Simulation summary

* clean Si(100)-p(2×2) buckled-dimer surface after addition of 5.1 H atoms per nm², recoil ejection of H from the surface, 3.707 eV primary knock-on atom H in the topmost position, 1 H–Si bond to the slab, directed along the normal toward vacuum, 1.18 nm² cell, 0 K, one simulation: r2SCAN molecular dynamics m(H) within the atomic spheres at t = 2.13 fs 0.00 μB, m(H) within the atomic spheres at t = 4.93 fs 0.00 μB, m(H) within the atomic spheres at t = 9.1 fs 0.32 μB, m(H) within the atomic spheres at t = 15.05 fs 0.36 μB